According to DFT (PBEsol), a (0001) thin film of metallic silver (approximately 12 Å thick, with Au on the outermost Ag sites) has a density of states within about 0.2 eV of the Fermi energy of 0.296 states/eV per atom. According to r2SCAN meta-GGA, the (101) surface of yttrium bismuth oxide (Y₂BiO₂) in #139 (7.4 Å thick film) has a density of states within about 0.2 eV of the Fermi energy of 0.222 states/eV per atom. At the DFT (PBE) level, the (100) surface of Ti-Ta-Ni-Al compound Ti₃TaNi₂Al₆ in #10 (6.7 Å thick film) shows a density of states within about 0.2 eV of the Fermi energy of 0.791 states/eV per atom. According to DFT (PBE), hexagonal close-packed aluminium (112̄0) (15.8 Å thick film) has a density of states within about 0.2 eV of the Fermi energy of 0.441 states/eV per atom. At the DFT (PBEsol) level, rock-salt indium(II) telluride (110) (4.4 Å thick film) (remark: doubtful) shows a density of states within about 0.2 eV of the Fermi energy of 0.444 states/eV per atom. According to DFT (PBE), C54 titanium disilicide (010) (10.3 Å thick film) has a density of states within about 0.2 eV of the Fermi energy of 0.543 states/eV per atom. According to DFT-LDA, alpha-zirconium monosilicide (100) (10.4 Å thick film) has a density of states within about 0.2 eV of the Fermi energy of 0.556 states/eV per atom. According to DFT (PBE), orthorhombic nickel monogermanide (100) in #62 (5.4 Å thick film) has a density of states within about 0.2 eV of the Fermi energy of 0.676 states/eV per atom.